First-principles data

Ga2SeS4 (space group C2/m) by rVV10 → formation energy -0.51 eV per atom
GaAl3BAs5 (space group R3m) by r²SCAN → formation energy -0.36 eV per atom
In2GaAs2Sb (space group P-3m1) by GGA-PBEsol → formation energy -0.02 eV per atom
Sn$_3$Ge$_2$Si$_7$ (space group Cm) by GGA-PBEsol → formation energy 0.10 eV per atom
MgSiPAs (space group I2$_1$2$_1$2$_1$) by MACE-MPA-0+D3(BJ) (machine-learned potential) → formation energy -0.35 eV per atom
ZrNbGaC (space group P-6m2) by r²SCAN+SOC → formation energy -0.75 eV per atom
Li$_3$Sb (space group Fm-3m) by GGA-PBEsol → formation energy -0.65 eV per atom
ScGaAl (space group Pmma) by r²SCAN → formation energy -0.57 eV per atom
ordered In$_{0.75}$Al$_{0.25}$Sb$_{0.75}$As$_{0.25}$ (space group Pmm2) by HSE → formation energy -0.26 eV per atom
NbPtNi$_4$ (space group F-43m) by HSE → formation energy -0.27 eV per atom
Au$_2$Pd$_3$In (space group P-6m2) by HSE → formation energy 0.02 eV per atom
Ba$_2$SrInO (space group P4/mmm) by GGA-PBEsol → formation energy -1.30 eV per atom
SrAu$_3$Ga$_2$ (space group P6/mmm) by SCAN → formation energy -0.59 eV per atom
SnPbGe$_2$CSi$_3$ (space group Pm) by GGA-PBEsol → formation energy 0.36 eV per atom
Pt2AgAu (space group P2/m) by SevenNet-0 (machine-learned potential) → formation energy -0.01 eV per atom
CuAlO$_2$ (space group Pna2$_1$) by PBEsol+D3(BJ) → formation energy -1.96 eV per atom
H$_2$I$_3$ (space group Fdd2) by rVV10 → formation energy -0.24 eV per atom
Al$_3$PSb$_2$ (space group P3m1) by OFR2 → formation energy -0.29 eV per atom
Ba2ScTaO6 (space group C2/m) by HSE → formation energy -3.36 eV per atom
ordered Sn$_{0.5}$Ge$_{0.5}$Te (space group Cm) by SevenNet-0 (machine-learned potential) → formation energy -0.21 eV per atom
BeCd$_3$Se$_4$ (space group I-42m) by PET-MAD-S 1.6 (machine-learned potential) → formation energy -0.80 eV per atom
ordered WTiGe$_{1.5}$Si$_{2.5}$ (space group P4mm) by vdW-DF3-opt1 → formation energy -0.27 eV per atom
V2Nb2CN3 (space group Amm2) by BEEF-vdW (remark: doubtful: it includes the strain energy of another functional's geometry) → formation energy -0.82 eV per atom
Sn3Hg2PbS6 (space group P-31m) by GGA-PBEsol → formation energy -0.30 eV per atom
Ca$_4$Ir$_2$PdPtZn$_2$ (space group Cm) by GGA-PBEsol → formation energy -0.56 eV per atom
Cu$_2$HgIn$_2$Se$_5$ (space group Cm) by MACE-MPA-0+D3(BJ) (machine-learned potential) → formation energy -0.36 eV per atom
Ag$_2$WTe$_4$ (space group I-42m) by r²SCAN+rVV10 → formation energy 0.03 eV per atom
Hf$_2$TaS$_3$Te$_3$ (space group P3m1) by LDA (remark: doubtful: it includes the strain energy of another functional's geometry) → formation energy -1.00 eV per atom
NaBC (space group P6$_3$/mmc) by HSE → formation energy -0.06 eV per atom
In3Ge (space group I4/mmm) by HSE (remark: doubtful: it relaxed to a cell whose proportions differ from the given one's by over 8%) → formation energy 0.15 eV per atom
LaGe$_2$Al$_2$ (space group I4/mmm) by LDA (remark: doubtful: it includes the strain energy of another functional's geometry) → formation energy -0.44 eV per atom
K$_3$LaTb$_2$S$_6$ (space group C2/m) by GGA-PBEsol → formation energy -1.91 eV per atom